DFT results

r2SCAN+rVV10 predicts that a neutral Sc atom on Ga's site in GaN(0001̄):H (H on three top atoms in four, 1.05 nm² cell) (remark: this method missed its lab check) has an E_seg (layer 6 → layer 2), negative if favorable of 0.01 eV and an energy change on moving the atom from the sixth to the fourth layer of -0.11 eV.